* fluorinated (0001)-oriented alpha-phase Al2O3, fluorine areal density 15.3×10¹⁴ cm⁻², top Al atom (originally bonded to 3 O and 3 F) carrying 1 Me2amd (the surface has 1 F fewer; Me2amd = N,N'-dimethylacetamidinate), surface unit cell of 1.37 nm²: r²SCAN+rVV10 Bader charge of the Al atom 2.60 e, net Bader charge of all ligands -0.76 e, Al atom outward displacement 1.86 Å, shortest Al–surface bond length 1.71 Å, number of surface bonds retained by the Al atom 3
* amorphous AlOF model, top Al atom (originally bonded to 4 F and 2 O) carrying 2 OCH3 (the surface has 2 F fewer), rebuilt surface, 1.39 nm² simulation cell: r²SCAN+rVV10 (remark: one site of one small amorphous model) Bader charge of the Al atom 2.61 e, net Bader charge of all ligands -1.71 e, Al atom outward displacement -0.12 Å, shortest Al–surface bond length 1.82 Å, number of surface bonds retained by the Al atom 3
* 5-coordinate surface site on α-AlF3(01-12), top Al atom (originally bonded to 5 F) carrying 3 HCOO (the surface has 3 F fewer), surface unit cell of 1.92 nm²: r²SCAN+rVV10 (remark: a state may be metastable) Bader charge of the Al atom 2.65 e, net Bader charge of all ligands -2.56 e, Al atom outward displacement 1.48 Å, shortest Al–surface bond length 1.77 Å, number of surface bonds retained by the Al atom 3
* Al-for-Ti substitution in a monoclinic HfO2(001) stack with TiN(111) electrodes on both sides, 6.3×10¹³ cm⁻² in the electrode's outermost atomic plane at interface 1, on a site with bonds to 1 Hf, 3 N and 1 O: DFT (PBEsol) (remark: one site in one model) Bader charge of the Al atom 1.39 e